First-principles data

## Zr2TiVN4 in I4/mmm
PBEsol results
remark: not the ground state
density: 6.628 g/cm³
mean distance to the nearest neighbour: 2.180 Å
lattice constant a: 4.400 Å
lattice constant c: 8.731 Å
mean distance from the V site to its 6 nearest neighbours: 2.197 Å

## disilicon carbide (Si2C) in I-4m2
r2SCAN results
density: 2.893 g/cm³
mean distance to the nearest neighbour: 1.996 Å
lattice constant a: 3.301 Å
lattice constant c: 14.36 Å
mean distance from the Si site to its first shell of neighbours: 2.047 Å

## K2H2Se in C2/c
HSE06 results
density: 2.277 g/cm³
mean distance to the nearest neighbour: 2.230 Å
lattice constant a: 9.642 Å
lattice constant b: 5.444 Å
lattice constant c: 9.457 Å
β of the conventional cell: 110.7 °

## Ti2VSn in P4/mmm
r2SCAN results
density: 6.516 g/cm³
mean distance to the nearest neighbour: 2.765 Å
lattice constant a: 3.327 Å
lattice constant c: 6.112 Å
mean distance from the V site to its 14 nearest neighbours: 2.942 Å